crystal & symmetry & theory & remark & energy of formation [eV per atom] \\
\hline
C₈H₈BrNO₂ & P2₁, no. 4 & MACE-MPA-0 (machine-learned potential) & doubtful: it includes the strain energy of another functional's geometry & -0.36 \\
In₄AlPBi₄ & Imm2, no. 44 & PET-OMAD-S (machine-learned potential) & - & 0.03 \\
Pd8AuGe2 & C2/m & PBEsol & - & -0.34 \\
Fe6Cu3PdNi2 & P4/mmm & PBEsol & - & 0.08 \\
Zn₂SnHfO₆ & R3, no. 146 & r²SCAN & - & -2.37 \\
ordered Na₀.₇₅Li₀.₂₅O & Amm2, no. 38 & r²SCAN & doubtful: it relaxed to a cell whose proportions differ from the given one's by over 8% & -1.23 \\
Ba2Ca2LiZn & Amm2 & LDA & doubtful: it relaxed to a cell whose proportions differ from the given one's by over 8% & -0.02 \\
Mo₂RhCo & P4/mmm, no. 123 & r²SCAN & - & 0.01 \\
Lu₃Bi₃Al₂N & Fmm2, no. 42 & PET-MAD-S 1.6 (machine-learned potential) & - & -0.41 \\
Al₃Se₂S & Immm, no. 71 & PET-MAD-S 1.6 (machine-learned potential) & - & -0.55 \\
Be4FeGe & F-43m & PBEsol & - & -0.12 \\
LaAgO₃ & Ama2, no. 40 & optB88-vdW & - & -2.06 \\
YRu₃AlSn & P6/mmm, no. 191 & MS2 & doubtful: it includes the strain energy of another functional's geometry & -0.24 \\
Ga₆Al₂P₅Sb₃ & R3m, no. 160 & PET-OMAD-S (machine-learned potential) & - & -0.23 \\
TaGeSe₂ & P6₃/mmc, no. 194 & SevenNet-l3i5 (machine-learned potential) & - & -0.46 \\
Ti₂ScN & R3̄m, no. 166 & MACE-MPA-0 (machine-learned potential) & - & -0.92 \\
TaAs & Cmcm & HSE06 & - & -0.62 \\
BaSrHgSi & F4̄3m, no. 216 & RPA@r2SCAN & - & -0.46 \\
Cd₄HgS₂Te₃ & Cm, no. 8 & PBEsol & - & -0.38 \\
C₁₀H₁₀At₂N₂Pd & C2/m, no. 12 & mBEEF & doubtful: it includes the strain energy of another functional's geometry & -0.12 \\
Li3MgPd4Zn4 & Cm & OFR2 & doubtful: it includes the strain energy of another functional's geometry & -0.46 \\
BaMgZn5P2 & P4/mmm & optPBE-vdW & doubtful: it includes the strain energy of another functional's geometry & -0.31 \\
Ga₇PAs₄Sb₂ & R3m, no. 160 & PET-MAD-S 1.6 (machine-learned potential) & - & -0.36 \\
Hf₄NbGa₃ & I4/mmm, no. 139 & PBEsol & - & -0.38 \\
Ag₂MgGeS₂Se₂ & Fmm2, no. 42 & SevenNet-0 (machine-learned potential) & - & -0.49 \\
ordered Zr₀.₅Hf₀.₅Ga₂ & P6/mmm, no. 191 & r²SCAN & - & -0.48 \\
FeInF₆ & R3̄m, no. 166 & HSE06 & not the ground state & -2.24 \\
ordered Mg₀.₅Zn₀.₅O & P3m1, no. 156 & LDA & - & -2.19 \\
Cu₂SiSe₄ & I4̄2m, no. 121 & BEEF-vdW & doubtful: it includes the strain energy of another functional's geometry & -0.20 \\
CTe₂ & Pnma, no. 62 & PET-OMat-S+D3(BJ) (machine-learned potential) & - & 1.18 \\
BaLaBiZrO₆ & R3, no. 146 & vdW-DF-cx & doubtful: it includes the strain energy of another functional's geometry & -2.92 \\
RbNa2Au3BiAs & R3m & LDA & - & -0.33 \\